Q: What does DFT-HSE06 give for NiIr (#221) (remark: doubtful: a missing or small moment may come from starting with too little spin, or none)?
A: The elastic constant C44 is 243.2 GPa.

Task: estimate the DFT-r2SCAN result for AgMgP (#129).
Answer: elastic constant C44 39.96 GPa, Poisson's ratio (Hill average) 0.310, longitudinal speed of sound in a polycrystal 5.154 km/s, transverse speed of sound in a polycrystal 2.703 km/s and elastic Debye temperature 345.9 K

Q: What does MACE-MPA-0 (machine-learned potential) give for InCuHf (#194)?
A: The elastic constant C44 is 58.71 GPa, the Poisson's ratio (Hill average) is 0.282, the longitudinal speed of sound in a polycrystal is 4.138 km/s, the transverse speed of sound in a polycrystal is 2.280 km/s and the elastic Debye temperature is 287.3 K.

Task: estimate the PET-MAD-S 1.6 (machine-learned potential) result for Ga3Al3P2As4 (P3m1).
Answer: elastic constant C44 35.20 GPa, Poisson's ratio (Hill average) 0.248, Vickers hardness (empirical estimate) 6.503 GPa, longitudinal speed of sound in a polycrystal 5.601 km/s, transverse speed of sound in a polycrystal 3.244 km/s and elastic Debye temperature 382.3 K

Task: estimate the PET-OMat-S (machine-learned potential) result for Ga₂PtRh₃ (#164).
Answer: elastic constant C44 54.86 GPa, Poisson's ratio (Hill average) 0.411, longitudinal speed of sound in a polycrystal 4.434 km/s, transverse speed of sound in a polycrystal 1.726 km/s and elastic Debye temperature 238.9 K

Q: What does DFT-PBEsol give for chalcopyrite MgSiP2 (I-42d)?
A: The elastic constant C44 is 50.01 GPa, the Poisson's ratio (Hill average) is 0.315, the longitudinal speed of sound in a polycrystal is 7.184 km/s, the transverse speed of sound in a polycrystal is 3.736 km/s and the elastic Debye temperature is 453.2 K.

Task: estimate the PET-OMat-S (machine-learned potential) result for Cs2Na2STe (P4mm).
Answer: elastic constant C44 7.83 GPa, Poisson's ratio (Hill average) 0.267, longitudinal speed of sound in a polycrystal 2.810 km/s, transverse speed of sound in a polycrystal 1.584 km/s and elastic Debye temperature 158.5 K

Task: estimate the SevenNet-0 (machine-learned potential) result for kesterite ZnAg₂SiS₄.
Answer: elastic constant C44 19.49 GPa, Poisson's ratio (Hill average) 0.368, longitudinal speed of sound in a polycrystal 4.221 km/s, transverse speed of sound in a polycrystal 1.927 km/s and elastic Debye temperature 233.1 K